First-principles data

(2×1)-reconstructed silicon (100) surface with one fluorine atom bonded to each dimer atom, one impact of a neutral 50 eV Ar atom, incident at 75° from the normal, on a line that passes 0.63 Å from F 1.5 Å above the top and 1.83 Å from F 1.5 Å above the top, slab at 0 K
functional: r2SCAN molecular dynamics
remark: an atom too slow to escape was removed all the same; one trajectory, not a mean
E_kin of the remaining atoms at the final time step (572 fs): 4.65 eV
potential energy change at the end of the simulation (572 fs): 12.79 eV
energy dissipated by the damping representing the surrounding solid by the end of the 572 fs run: 9.04 eV

hydrogenated amorphous silicon carbide (a-SiC:H, 42 at.% H, Si40C44H60 cell), reaction Si-C + HBr → Si-Br + H-C of one molecule with one Si-C bond, at one 1.9 Å bond picked for a low transition state, with the attacked Si bonded to 4 C, and the leaving C to 4 Si at angles of 84°, 104° and 136° to the bond
functional: PBE0-D3(BJ) on r2SCAN+rVV10 geometries
remark: the same calculation in r2SCAN+rVV10 missed its lab check on reaction energies; the glass is a bond-switching model
reaction energy ΔE referenced to the isolated molecule and the bare glass, negative if favorable: 0.08 eV

O vacancy with added H and F near the interface of amorphous SiO2 on amorphous InGaZnO4, 1.6 Å into the amorphous SiO2 from interface 1
functional: DFT (r2SCAN)
remark: one site in one model; not checked against measurements
Eb relative to isolated H and F atoms (positive if bound), charge state q = 0 before and after binding: 8.01 eV

O vacancy near the interface of monoclinic-phase ZrO2(001) on an amorphous SiO2 layer, 0.6 Å into the amorphous SiO2 from interface 2, at a site bonded to 1 Si + 1 Zr
functional: DFT (r2SCAN)
remark: one site in one model; a metastable level in HSE06; the same calculation in HSE06 missed its lab check
(+1/0) charge transition level above the VBM of monoclinic ZrO2: 2.55 eV

fcc Ni, Sb_Ni defect
functional: RPBE
remark: this method missed its lab check
relaxation volume: 8.9 Å3
dE_f/dε for biaxial strain in the (111) plane, tension positive: -141 meV/%
formation energy change per unit tensile strain under [100] uniaxial stress: -28 meV/%

hydroxylated α-cristobalite SiO2(101) (single silanols, 4.9 OH/nm²), band of the bend of OH bonded to Ga (one mode per cell) at the reacting site after the step Ga-O-H* + HfCl4 → Ga-O-HfCl3* + HCl (earlier: GaMe3 binds at O-H and loses Me as CH4, then H2O replaces the grafted group's Me with OH, releasing CH4 (twice)), 1.6 nm² cell
functional: DFT (PBEsol)
remark: not checked against measurements; another conformer than in r2SCAN+rVV10; the product may have lower forms; rough, from few k-points
IR band intensity per simulation cell (sum over both field directions parallel to the surface): 260 km/mol

Si2N2O (Cmc21), cleavage on the (100) plane, sinoite structure, axes c < b < a, a cut that shares one atomic plane's atoms between the two sides, with O outermost on both sides
functional: DFT (r2SCAN)
remark: this cut was chosen for its relaxed work, and a flat one may break fewer bonds
unrelaxed E_sep (opening δ = 0.15 Å): 0.325 J m-2
unrelaxed E_sep (opening δ = 0.3 Å): 1.023 J m-2
unrelaxed E_sep (opening δ = 0.45 Å): 1.836 J m-2
unrelaxed E_sep (opening δ = 0.6 Å): 2.638 J m-2
unrelaxed E_sep (opening δ = 0.8 Å): 3.601 J m-2
unrelaxed E_sep (opening δ = 1.05 Å): 4.579 J m-2

V2AlC (P63/mmc), N trapped at a vacancy of Al, N next to 2 Al and 2 V, including the vacancy's formation, N taken from N2 gas, removed Al referred to the pure element
functional: PBEsol on rescaled r2SCAN geometries
remark: not checked against measurements
dissolution energy neglecting zero-point vibrations: 1.88 eV
energy of dissolution (r2SCAN ZPVE included): 1.90 eV